DFT results

We ran r2SCAN+rVV10 on the reaction Hf-O + H2S → Hf-SH + H-O of one molecule with one Hf-O bond in amorphous HfO₂ network (at one 2.48 Å bond picked as typical, with the attacked Hf bonded to 7 O, and the leaving O to 3 Hf at angles of 96° and 138° to the bond, in the product) (remark: a learned potential made the glass; other bonds change too; the molecule falls apart with no barrier; the attacked bond doesn't fully break) and found that its interatomic distance from the attacked Hf center to the leaving-group O is 2.98 Å, its separation between the Hf under attack and the incoming molecule's S is 2.66 Å, its S–H distance (S from the molecule, H the transferred atom) is 2.50 Å and its distance between the leaving O and the transferred H is 0.98 Å. We ran rev-vdW-DF2 on the band of the Ru-C stretch of CH bonded to two C and Ru (mixed with the skeletal bend at CH bonded to two C and Ru; one mode per cell) at the reacting site after the step Ru(chd)(CO)3 → Ru(chd)(CO)2* + CO (chd = 1,3-cyclohexadiene) on (0001) surface of β-Si₃N₄ bearing 6.0 NH₂ and 6.0 NH per square nanometer (1.5 nm² cell) (remark: not checked against measurements; the product may have lower forms) and found that its IR band intensity per simulation cell (electric field along the surface normal) is 0.2 km/mol. We ran harmonic transition-state theory on rev-vdW-DF2 on the elementary step IrF₆* → IrF₅* + F* on CO-covered Ir(211) with 7.3 preadsorbed CO per nm² (1.09 nm² cell) (remark: this method missed its lab check on clean surfaces' barriers; the layer has a lower arrangement that the search missed; the barrier may be too high, as the path starts above the reactants' lowest state; the layer rearranges into a higher form than its reference, and a lower one may exist; any barrier to entering the layer is left out; may be too fast, as any rise to the separated fragments isn't counted) and found that its log10 of the reactive sticking probability at 300 °C, assuming no blocking by the layer is 0.0. We ran RPBE on W solute at the Rh(111)∥bcc-Ta(110) CSL interface (one solute atom per 0.75 nm², matched at 6:5 surface cells, rotated by 19.5°, Ta strained by -0.4% and -2.4%) (remark: the same calculation in r2SCAN missed its lab check; an idealized interface, with no sites tried inside the Ta; the conductor would break within itself first) and found that its Rice-Wang strengthening energy per solute atom (positive = strengthening, negative = embrittling), solute remaining on the Rh surface is -0.48 eV. When the complex formed by a Ca substitutional on Ga and a F substitutional on N (Ca_Ga–F_N) in wurtzite gallium(III) nitride (space group P6₃mc) (charge -1) is calculated with r²SCAN (remark: such values missed their lab check), the initial-state N 1s BE shift vs. pristine bulk (one atom, 2.6 Å from defect center) is -1.40 eV, the initial-state N 1s BE shift vs. pristine bulk (one atom, 2.9 Å from defect center) is -0.29 eV, the initial-state N 1s core-level binding-energy shift relative to the perfect crystal (single atom 3.0 Å from the defect center, lower value of the 2 inequivalent sites at that distance) is -1.33 eV, the initial-state ΔE_B(N 1s) w.r.t. perfect crystal (one atom at r = 3.0 Å from defect center, higher-valued of 2 site types at this r) is -0.46 eV, the initial-state N 1s BE shift vs. pristine bulk (one atom, 3.1 Å from defect center) is -1.31 eV and the initial-state N 1s BE shift vs. pristine bulk (one atom, 3.4 Å from defect center) is -0.29 eV. We ran optB86b-vdW on a 5-layer stack of InSe in AbbA BccB CaaC AbbA CaaC stacking (sites lettered from the bottom, anions in capitals) (remark: not checked against measurements) and found that its a (constrained to the monolayer lattice constant a_ML) is 4.022 Å, its electrostatic potential step Δφ across the slab (vacuum above minus below) is -11.8 mV and its out-of-plane 2D polarization (positive upward) is -0.104 pC/m. We ran r2SCAN+rVV10//rev-vdW-DF2 on the reaction 3 Al(CH3)3(g) + ZrI4(g) → ZrAl3(s) + 5/2 C2H6(g) + 4 CH3I(g) (remark: this method missed its lab check, putting depositions too far uphill) and found that its ΔE_elec of reaction is 1.73 eV, its reaction free energy at 200 °C with each gas at 1 bar is 1.42 eV, its reaction free energy at 300 °C with each gas at 1 bar is 1.32 eV and its reaction free energy at 400 °C with each gas at 1 bar is 1.23 eV. We ran HSE06//r2SCAN+rVV10 on the removal of one surface atom as AsCl3(g) on initially bare GaAs(110), after adsorbing 13.3 Cl per nm² (1.35 nm² cell) (remark: not checked against measurements; a rebuilt layer, which a real surface needn't reach; an upper bound) and found that its energy of removal at the most favourable site found, using surface ligands where any are needed is 2.00 eV. We ran LAK on r2SCAN geometries on an H atom (neighbours Zn at 1.83 Å (which has 3 O), In at 2.00 Å (5 O), Zn at 2.21 Å (4 O); nearest O at 2.62 and 2.67 Å) at an O vacancy holding one H (charge -1; as H on metal; the missing O was bonded to 1 In, 1 Ga and 2 Zn; nearest metals Zn at 1.9 Å, Zn at 2.0 Å, Ga at 2.2 Å, In at 2.2 Å and Ga at 3.4 Å) in amorphous oxide with a metal composition of In:Ga:Zn = 1:4:1 (remark: such values missed their lab check, which had only other elements; a learned potential made the glass; metals trap two of the electrons, and in HSE06 such forms are almost never as stable as charge +1; includes a lasting rearrangement of the glass) and found that its ²H quadrupole coupling constant C_Q is 0.037 MHz and its quadrupolar asymmetry parameter η_Q is 0.40. We ran PBEsol on HSE06 geometries on Ti on Al's site next to Zr on Al's site in wurtzite AlN (space group P63mc) (charge 0, spin 1, about Cs symmetry, nucleus: Zr with 5 N at 2.03 to 2.70 Å, part of the defect, 2.81 Å from the atom with the most spin) (remark: hardly checked against measurements for such a metal; the ground state is unsure; the orbital term is left out, and may be large; the isotropic part lacks core polarization) and found that its anisotropic component (A∥ − A_iso)/2 of the ⁹¹Zr hyperfine tensor is -5.20 MHz. We ran r2SCAN with HSE06 band edges on interstitial Pt in zinc-blende ZnS (space group F-43m) (remark: a lower state may be missing; spin-orbit coupling matters here, and is left out; less sure for a partly filled d or f shell; the host's gap may be too narrow) and found that its (2+/+) double donor level above the valence band is 0.36 eV, its (2+/+) double donor level below the conduction band is 3.02 eV, its (+/0) donor level above the valence band is 0.86 eV and its (+/0) donor level below the conduction band is 2.51 eV. When MoO₂Cl₂ adsorbed on fluorinated monoclinic ZrO₂(001) with 7.5 bridging F per nm² (coverage 0.93 per nm², intact) is calculated with ωB97M-V//r2SCAN+rVV10 (remark: not checked against measurements), the adsorption energy (negative if bound) is -2.10 eV. When the aqueous cleavage of the Si-F bond of Si(OH)3-F by OH⁻ (no further explicit waters, etchant at 1 mol/L, associative path) is calculated with LC-ωPBE-D3(BJ)/SMD//B3LYP-D4 (remark: this method missed its lab check; with so few waters the separated reactants lie too high, so the etchant seems too reactive), the relative Gibbs energy of the pre-reactive complex (25 °C, separated reactants as zero) is -65.7 kJ/mol, the Gibbs free energy of the first transition state (Si-O bond formation and H transfer) relative to the separated reactants at 25 °C is -5.6 kJ/mol, the relative Gibbs energy of the intermediate adduct (25 °C, separated reactants taken as zero) is -71.4 kJ/mol, the Gibbs free energy of TS2 (Si–F bond cleavage) relative to the separated reactants at 25 °C is -48.7 kJ/mol and the product-complex free energy at 25 °C, referenced to the free reactants is -69.1 kJ/mol. We ran HSE on polar orthorhombic (Pca21) HfO2 with La on 3.12% of the cation sites and H on 1.56% of the anion sites (stress-free, one quasi-random Hf31LaO63H cell, single domain, axis 1 the long one and 3 along the polarization as counted from fluorite) (remark: not checked against measurements) and found that its elastic stiffness coefficient c44 (Voigt notation) is 98 GPa, its elastic stiffness coefficient c55 (Voigt notation) is 87 GPa and its elastic stiffness coefficient c66 (Voigt notation) is 129 GPa. When the abstraction reaction SnCl₂ + SiCl₃ → SnCl + SiCl₄ in the gas phase is calculated with ωB97M-V//ωB97X-D3(BJ), the molar reaction enthalpy Δ_rH at T = 298 K is -68.2 kJ/mol, the free enthalpy of reaction Δ_rG at 100 °C and 1 bar is -53.3 kJ/mol, the free enthalpy of reaction Δ_rG at 200 °C and 1 bar is -49.4 kJ/mol, the free enthalpy of reaction Δ_rG at 300 °C and 1 bar is -45.6 kJ/mol and the free enthalpy of reaction Δ_rG at 400 °C and 1 bar is -41.8 kJ/mol. When an O atom (of a hydroxyl; neighbours Zn at 2.01 Å (which has 3 O), In at 2.17 Å (5 O); H at 1.001 Å; 1.0 Å from the defect) at an O vacancy holding two H (charge +2; as one H on metal and a hydroxyl; the missing O was bonded to 3 In and 1 Zn; nearest metals Zn at 1.8 Å, In at 2.2 Å, In at 2.3 Å, In at 2.8 Å and In at 3.0 Å) in indium zinc oxide (amorphous, 1 In per 1 Zn) is calculated with LAK on r2SCAN geometries (remark: such values missed their lab check; a learned potential made the glass; the sign means little, as η is near 1), the ¹⁷O C_Q is -4.24 MHz and the quadrupolar asymmetry parameter η_Q is 0.73. When Co(EtCp)2 adsorbed on Si-terminated CoSi2(111) precovered with 2.7 N(CH3)2 per nm² (1.49 nm² cell) is calculated with rev-vdW-DF2, the net Bader charge of the adsorbate is 0.34 e, the change in surface work function after adsorption is -0.89 eV and the highest-frequency harmonic mode of the adsorbate is 3136 cm⁻¹. We ran r2SCAN+rVV10 on the etch step (*Ge)(*Si)(*SiH)Ge(OH) + H2O(g) → (*Ge)(*SiH)Ge(OH)2 + *SiH (H2O breaking the Ge-Si back bond) on Si0.5Ge0.5(100)-(2×1), with one H on each dimer atom (at the Ge that starts bonded to O at 1.81, Si at 2.40, Si at 2.48 and Ge at 2.45 Å, whose 2.40 Å bond breaks, 1.22 nm² cell) (remark: one random arrangement of the alloy) and found that its Δμ_⊥ per cell (initial surface → TS, outward positive) is 0.17 e Å, its Hirshfeld charge on the reacting Si atom at the transition state is -0.08 e, its Hirshfeld charge on the reacting Ge atom at the transition state is 0.29 e, its Hirshfeld charge on the reacting O atom at the transition state is -0.19 e, its Hirshfeld charge on the reacting H atom at the transition state is 0.04 e and its out-of-plane dipole change per cell with the reaction products still adsorbed (relative to the surface before reaction, positive outwards) is 0.04 e Å. We ran DD-r2SCAN on the complex formed by a Ge substitutional on Si and the H interstitial (Ge_Si–Hᵢ) in 4H-silicon carbide (on the quasi-cubic site of Si, net spin 0 μB at charge +1 and 1 μB at charge 0, in a metastable form at charge +1) (remark: one charge is never the lowest (negative U); one vibration describes it poorly; from an extrapolated curve; such values missed their lab check) and found that its Huang-Rhys parameter for charge state 0, from the relaxed geometry of charge state +1 is 22. We ran LDA on r2SCAN+rVV10 geometries on a hexagonal wurtzite AlN(0001) slab between the Ti-terminated (111) surfaces of two TiN electrodes shorted together (8 cation planes thick, rock-salt TiN strained to fit the film, abrupt single-domain model, with 1 N added for each outermost cation at its top interface) (remark: not checked against measurements; an electrode reconstructed) and found that its difference in electron barrier height averaged over both contacts (upward minus downward polarisation) is -0.49 eV and its net energy change on reversing the polarization from down to up is -4.80 J/m². We ran r²SCAN on an As vacancy near the pseudomorphic In₀.₅Ga₀.₅P/GaAs(001) interface (2.1 Å into the GaAs from interface 1, at a site bonded to 4 Ga) (remark: one site in one model; one charge is only metastable; the same calculation in HSE06 missed its lab check) and found that its +3/+2 trap level above the GaAs valence band edge is -0.18 eV, its +3/+1 trap level above the GaAs valence band edge is -0.30 eV and its +2/+1 trap level above the GaAs valence band edge is -0.42 eV. When a Ga atom (with a share of the trapped electrons; neighbours O at 1.88, 1.90 and 1.92 Å; nearest metal In at 2.58 Å; 1.55 Å from the defect) at an O vacancy with one H 4.2 Å away (charge -1; as H on metal; the missing O was bonded to 1 In and 3 Zn; the metals nearest to the vacant site are Ga at 1.5 Å, In at 1.8 Å, Zn at 2.5 Å, Zn at 2.6 Å and Zn at 3.3 Å) in amorphous oxide with a metal composition of In:Ga:Zn = 1:1:4 is calculated with HSE06 ΔSCF on r2SCAN geometries (remark: not checked against measurements; a learned potential made the glass; metals trap two of the electrons, and in HSE06 such forms are almost never as stable as charge +1; without the cell's charged background, about 0.2 eV higher per unit of positive charge), the Ga 2p core-level shift (CLS) from the mean Ga binding energy in the pristine film is -0.30 eV. We ran HSE on the complex formed by a Ga substitutional on Mg and a N substitutional on O (Ga_Mg–N_O) in rock-salt magnesia (charge +1, spin 1/2, about C2v symmetry, nucleus: Mg with 5 O at 2.04 to 2.13 Å and 1 N at 2.17 Å, 2.17 Å from the atom with the most spin, mean of 4 alike) (remark: the isotropic part lacks core polarization) and found that its smallest-magnitude principal value of the ²⁵Mg hyperfine tensor is 0.67 MHz, its ²⁵Mg principal hyperfine coupling constant of intermediate magnitude is 0.69 MHz and its largest-magnitude principal value of the ²⁵Mg hyperfine tensor is -2.36 MHz. We ran r2SCAN+rVV10 on the band of the Si-O stretch of OH bonded to Si and Zr (one mode per cell) at the reacting site after the step Zr-O-H* + HfCl4 → Zr-O-HfCl3* + HCl (earlier: ZrCl4 binds at O-H and loses Cl as HCl, then H2O replaces the grafted group's Cl with OH, releasing HCl (three times)) on α-cristobalite SiO2(101) with 4.9 single silanols per nm² (1.6 nm² cell) (remark: the product may have lower forms) and found that its mean internuclear distance r of the bonds taking part in the stretch is 1.681 Å and its Cartesian interatomic force constant along the bond is 17.9 eV/Å².